Simulation summary

compound & symmetry & system & method & remark & result \\
\hline
NiW$_{2}$B$_{2}$ & Immm & electrons as charge carriers & r2SCAN + spin-orbit coupling & The undoped crystal's own electrons and holes change the coefficient by 10 μV/K or more up to 10²¹ per cm³ at 300 K, up to 10²¹ at 600 K and up to 10²¹ at 900 K, and the second set's often at heavier doping and lower temperature too. Those values, of which some even have their sign reversed, hang on the overlap, and on giving electrons and holes the same relaxation time. r2SCAN can close a real gap. HSE06 gives these bands no gap & thermoelectric power at room temperature and a carrier density of 1e+18 cm⁻³ 3 μV/K; thermoelectric power at room temperature and a carrier density of 1e+19 cm⁻³ 3 μV/K; thermoelectric power at room temperature and a carrier density of 1e+20 cm⁻³ 2 μV/K; thermoelectric power at room temperature and a carrier density of 1e+21 cm⁻³ -5 μV/K \\
In$_{2}$Se$_{5}$ & Cc & T = 300 K & r2SCAN+rVV10 & - & median MFP of heat-carrying phonons 12 nm; κ-weighted median phonon speed 1.2 km s⁻¹; median τ$_{ph}$ (heat carriers) 11 ps \\
ZnMg$_{3}$O$_{4}$ & Pm$\bar{3}$m & free holes & r2SCAN + spin-orbit coupling & - & thermoelectric power at room temperature and a carrier density of 1e+18 cm⁻³ 691 μV/K; thermoelectric power at room temperature and a carrier density of 1e+19 cm⁻³ 492 μV/K; thermoelectric power at room temperature and a carrier density of 1e+20 cm⁻³ 294 μV/K; thermoelectric power at room temperature and a carrier density of 1e+21 cm⁻³ 100 μV/K \\
Ag$_{2}$SrSiS$_{4}$ & I222 & - & HSE06 & - & ε$_{∞}$ 5.42; refractive index n 2.33; birefringence δ 0.192; optical reflectivity at photon energies below E$_{g}$ 0.159; α$_{el}$ 25.0 Å³ per formula unit \\
Co$_{3}$Mg$_{2}$O$_{8}$ & P$\bar{1}$ & T = 300 K & r2SCAN+U & - & 3rd-order/2nd-order force ratio in percent for thermal displacements with classical statistics 14; percentage contribution of four-phonon processes to the scattering of heat-carrying phonons 5; coherences' conductivity κ$_{C}$ as a percentage of total lattice thermal conductivity 2 \\
HfTaN & P4/nmm & - & r²SCAN & - & ω$_{p}$ (E ∥ a) 5.1 eV; c-axis plasma frequency 5.1 eV \\
SrCaTi2Ge2O10 & P21 & - & r²SCAN & - & rms vibrational amplitude of strontium along a single axis at T = 0 K 0.042 Å; rms vibrational amplitude of calcium along a single axis at T = 0 K 0.051 Å; rms vibrational amplitude of titanium along a single axis at T = 0 K 0.039 Å; rms vibrational amplitude of germanium along a single axis at T = 0 K 0.034 Å; rms vibrational amplitude of oxygen along a single axis at T = 0 K 0.057 Å \\
TiP2Se6 & R3 & at 300 K & r2SCAN+rVV10 & - & median velocity of phonons carrying heat along the worst-conducting direction 1.3 km s⁻¹; median heat-carrier lifetime in the least thermally conductive direction 44 ps \\
kolbeckite (ScPO$_{4}$·2H$_{2}$O) & - & - & r²SCAN & - & low-frequency dielectric constant 6.5 \\
BaZn3ScGaO7 & P63mc & - & r²SCAN & - & distance between the nearest gallium and oxygen atoms 1.85 Å; distance between the nearest zinc and oxygen atoms 1.92 Å; distance between the nearest scandium and oxygen atoms 2.07 Å; distance between the nearest barium and oxygen atoms 2.98 Å \\
AlAgSiSe$_{4}$ & I$\bar{4}$ & - & r2SCAN and r2SCAN+rVV10 & signs depend on the cell's orientation & ionic contribution to the clamped EO tensor element r$_{41}$ -0.99 pm/V; ionic contribution to the clamped EO tensor element r$_{63}$ -0.49 pm/V; ionic contribution to the clamped EO tensor element r$_{51}$ 0.07 pm/V; ionic contribution to the clamped EO tensor element r$_{13}$ 0.05 pm/V \\
langasite-type BTGS & - & - & r²SCAN & - & low-frequency dielectric constant 11.9 \\
Mo$_{4}$BiAgO$_{14}$ & I4 & - & r²SCAN & has imaginary modes & maximum polar-mode LO frequency ω$_{LO}$ 988 1/cm \\
BaSrTi$_{2}$N$_{4}$ & P4mm & - & r2SCAN + spin-orbit coupling & The undoped crystal's own electrons and holes change the coefficient by 10 μV/K or more up to 10¹⁸ per cm³ at 900 K, and the second set's often at heavier doping and lower temperature too. Those values hang on the gap, and on giving electrons and holes the same relaxation time. r2SCAN usually makes a gap too narrow. HSE06 gives these bands a gap of 1.83 eV & intrinsic conductivity per unit relaxation time (σ/τ) at T = 600 K 0.00044 ×10¹⁸ per Ω m s; intrinsic conductivity per unit relaxation time (σ/τ) at T = 900 K 0.025 ×10¹⁸ per Ω m s \\
BiAg$_{3}$S$_{3}$ & R3c & - & HSE06 + spin-orbit coupling & - & intrinsic Seebeck coefficient at 900 K with DOS scattering 631 μV/K \\
SmTaO4 & P2/c & electrons & r2SCAN + spin-orbit coupling & - & thermoelectric power at room temperature and a carrier density of 1e+18 cm⁻³ -617 μV/K; thermoelectric power at room temperature and a carrier density of 1e+19 cm⁻³ -419 μV/K; thermoelectric power at room temperature and a carrier density of 1e+20 cm⁻³ -227 μV/K; thermoelectric power at room temperature and a carrier density of 1e+21 cm⁻³ -71 μV/K \\
Sn$_{5}$Y$_{2}$ & Pmmn & - & r²SCAN & - & resistivity temperature coefficient α at room temperature 0.35 % per K; ρ(77 K) 5.0 μΩ·cm; resistivity of a 8 nm nanowire along the most favorable of the three axes at room temperature 31 μΩ·cm; current-weighted carrier mean free path ℓ (300 K) 7.6 nm; Drude scattering time τ at room temperature 9.1 fs; κ$_{el}$ at room temperature from the Wiedemann–Franz relation 29 W/(m·K) \\
germanium diselenide & Fdd2 & - & r2SCAN + spin-orbit coupling & The holes are so heavy that they may hop rather than move in bands, which the calculation assumes & intrinsic Seebeck coefficient at 900 K with DOS scattering -1043 μV/K \\
MgCa$_{2}$Li$_{4}$Si$_{2}$N$_{6}$ & C2/m & - & r²SCAN & - & ε$_{∞}$ 4.44; ionic contribution to the dielectric constant 13.3; refractive index n 2.11; birefringence δ 0.069; optical reflectivity at photon energies below E$_{g}$ 0.127; α$_{el}$ 20.4 Å³ per formula unit \\
Pt$_{3}$CoO$_{6}$ & Cmmm & - & r2SCAN+U & - & average phonon frequency of the Co atoms 169 1/cm; average phonon frequency of the Pt atoms 193 1/cm; average phonon frequency of the O atoms 534 1/cm \\
Co$_{10}$GeB$_{3}$ & Fm$\bar{3}$m & - & r²SCAN & has imaginary modes; without LO-TO splitting & ω$_{max}$(Γ) 594 1/cm \\
AlSrSiN$_{3}$ & P2$_{1}$ & - & r²SCAN & - & upper bound on the polarization switching barrier 260 meV atom⁻¹; upper limit on the depth of the polar energy well 260 meV atom⁻¹; intrinsic coercive field E$_{c}$ (upper bound) 142 MV/cm; nonpolar reference energy per atom above the polar state 260 meV atom⁻¹ \\
PtLa$_{2}$SrO$_{5}$ & P4/mbm & - & r²SCAN & has imaginary modes & ε$_{∞}$ 5.16; refractive index n 2.27; birefringence δ 0.073; optical reflectivity at photon energies below E$_{g}$ 0.151; α$_{el}$ 19.1 Å³ per formula unit; maximum polar-mode LO frequency ω$_{LO}$ 694 1/cm \\
ZnSrAsF & P4/nmm & - & r2SCAN + spin-orbit coupling & The undoped crystal's own electrons and holes change the coefficient by 10 μV/K or more up to 10¹⁸ per cm³ at 900 K, and the second set's often at heavier doping and lower temperature too. Those values hang on the gap, and on giving electrons and holes the same relaxation time. r2SCAN usually makes a gap too narrow. HSE06 gives these bands a gap of 1.42 eV & intrinsic conductivity per unit relaxation time (σ/τ) at T = 600 K 0.00052 ×10¹⁸ per Ω m s; intrinsic conductivity per unit relaxation time (σ/τ) at T = 900 K 0.023 ×10¹⁸ per Ω m s \\